Calculated properties

Crystal & System & Theory & Remark & Result \\
\hline
freestanding ZrO₂ membrane with (001) faces and 6 cation layers, derived from the monoclinic P21/c polymorph & in-plane lattice constants optimized, areas taken before relaxation, unpassivated & r2SCAN+rVV10 & not checked against measurements; the film left that phase as it relaxed, and what it became depends on the search & slab energy in excess of the bulk crystal divided by the total area of both surfaces 1.338 J/m²; energy difference E − Em (m: bulk monoclinic P21/c phase) 373.7 meV per cation; absolute vacuum-level difference between the two surfaces 0.00 eV \\
freestanding HfO₂ thin film with (111) orientation and 5 cation layers derived from the R3 bulk structure & indexed on a 5.1 × 5.1 × 5.1 Å cell, with 1 × (OH⁻ added on the positive face and H⁺ added on the negative face) per 44 Å² cell, faces named by its polarization as cut & LDA on r2SCAN+rVV10 geometries & not checked against measurements; the film left that phase as it relaxed, and what it became depends on the search & slab energy in excess of the bulk crystal and free H₂O at 0 K, divided by the total area of both surfaces 0.665 J/m²; energy above the monoclinic bulk (space group P21/c), with H₂O referenced to the free molecule at 0 K 365.6 meV per cation \\
isolated AlN(0001) slab of 6 cation planes built from the P6_3mc wurtzite phase & bare surfaces & r2SCAN on r2SCAN+rVV10 geometries & not checked against measurements; unsure, as the film's gap is nearly or fully closed in r2SCAN+rVV10; includes the effect of the field from its faces' net charge; it may have no barrier to the lower form; only metastable & slab energy in excess of the bulk crystal divided by the total area of both surfaces 3.831 J/m²; relative energy (bulk P63mc wurtzite taken as zero) 664.1 meV per cation \\
unsupported (111) nanosheet comprising 5 cationic layers of orthorhombic Pca21-Hf₀.₅Zr₀.₅O₂ & P along c, Hf and Zr ordered on alternate planes, F substituted for 2 O per 45 Å² on each face, 2 F per O removed & r2SCAN+rVV10 & not checked against measurements; includes the effect of the field from its faces' net charge & slab excess energy over the bulk crystal and isolated HF and H₂O at 0 K, divided by the combined area of both faces 0.097 J/m²; formation energy relative to bulk monoclinic P21/c and gas-phase HF and H₂O at 0 K 66.3 meV per cation; formation energy of the F-substituted slab from the clean slab and HF with loss of H₂O, per O replaced by 2 F (negative if favourable) -2.217 eV \\